formula	space group	case	theory	remark	result
TiTaWGa	No. 216	-	rSCAN	doubtful	Fermi velocity averaged over the Fermi surface 1.872 10⁵ m/s
L12 Pt₃Ag	No. 221	+0.8% uniaxial strain along [001]	DFT (r2SCAN)	-	Fermi velocity averaged over the Fermi surface 4.374 10⁵ m/s; elastic strain energy 0.375 meV per atom; axial stress under uniaxial loading (tensile positive) 0.913 GPa
TiBiSe₂	No. 187	-	DFT (r2SCAN)	-	Fermi velocity averaged over the Fermi surface 6.710 10⁵ m/s; spin polarization around the Fermi energy 23.94 %; largest atomic spin magnetic moment 0.711 μB
La₂NiPd	No. 123	-	rSCAN	doubtful	Fermi velocity averaged over the Fermi surface 4.304 10⁵ m/s
SnTe (tin telluride)	No. 131	on the lattice of PtTe	mTASK	-	Fermi velocity averaged over the Fermi surface 8.363 10⁵ m/s
NiAu₃	No. 139	-	vdW-DF-C09	doubtful	Fermi velocity averaged over the Fermi surface 5.398 10⁵ m/s
BaLa₂Cd	No. 99	-	WC	doubtful	Fermi velocity averaged over the Fermi surface 3.105 10⁵ m/s
ZrZnAl₂	No. 123	-	HISS	doubtful	Fermi velocity averaged over the Fermi surface 10.26 10⁵ m/s
ScNb₂Si	No. 123	-	HISS	doubtful	Fermi velocity averaged over the Fermi surface 3.750 10⁵ m/s
Au₃Cd	No. 221	-	MS-B86bl	doubtful	Fermi velocity averaged over the Fermi surface 11.01 10⁵ m/s
ordered Ba₀.₅Sr₀.₂₅Ca₀.₂₅	No. 65	-	DFT (LDA)	doubtful	Fermi velocity averaged over the Fermi surface 2.878 10⁵ m/s
Ti₂Rh	No. 139	-2.4% biaxial strain in the (001) plane	DFT (PBEsol)	-	Fermi velocity averaged over the Fermi surface 4.529 10⁵ m/s; elastic strain energy 16.37 meV per atom; mean in-plane stress σ∥ (positive = tensile) -7.302 GPa
Cu3Cd	Pm-3m	on the lattice of Au3Cd	optB88-vdW	doubtful	Fermi velocity averaged over the Fermi surface 10.23 10⁵ m/s
CaAg₂In	No. 225	-	HISS	doubtful	Fermi velocity averaged over the Fermi surface 9.625 10⁵ m/s
MnIr₂Ga	No. 123	-	r2SCAN-L	doubtful	Fermi velocity averaged over the Fermi surface 2.656 10⁵ m/s
ZnPt	Pm-3m	-	optB88-vdW	doubtful	Fermi velocity averaged over the Fermi surface 5.521 10⁵ m/s
AuCu₂Ag	No. 47	-	DFT (r2SCAN)	-	Fermi velocity averaged over the Fermi surface 10.90 10⁵ m/s; unscreened plasma energy averaged over polarisation directions 8.227 eV; product of resistivity and electron mean free path, averaged over directions 8.560 10⁻¹⁶ Ω m²
RhIn₂	No. 225	-	WC	-	Fermi velocity averaged over the Fermi surface 8.327 10⁵ m/s; ΔE relative to I4/mcm 50.34 meV per atom
MoAu₂Cu	No. 99	-	DFT (LDA)	doubtful	Fermi velocity averaged over the Fermi surface 4.079 10⁵ m/s
Ca3Sn	Pm-3m	-	WC	doubtful	Fermi velocity averaged over the Fermi surface 1.790 10⁵ m/s
CaSrGaSi	No. 38	-	vdW-DF	doubtful	Fermi velocity averaged over the Fermi surface 3.792 10⁵ m/s
AgSn	P4/nmm	-	HSE03+SOC	doubtful	Fermi velocity averaged over the Fermi surface 9.521 10⁵ m/s
ZrNb2Al	P4/mmm	-	WC	doubtful	Fermi velocity averaged over the Fermi surface 3.384 10⁵ m/s
TiNbMoCo	No. 216	-	SCAN	doubtful	Fermi velocity averaged over the Fermi surface 4.145 10⁵ m/s